Simulation summary

Within r2SCAN+rVV10, the reaction P=O + H2 → P(H)-OH of one molecule with one P=O bond in phosphosilicate glass (PSG) with P:Si = 1:8 (Si32P4O74 model) (at one 1.46 Å bond picked for a low transition state, with the attacked P bonded to 4 O, and the double bond's O to 1 P, with the molecule beside it, before it reacts) (remark: the glass is a bond-switching model) is found to have an attacked-P to double-bond-O distance of 1.46 Å, a P(attacked)–H(attacking, from the molecule) distance of 6.13 Å, an interatomic distance between the reacting molecule's attacking H and the migrating H of 0.75 Å and a distance from the double bond's O to the transferred H of 4.65 Å.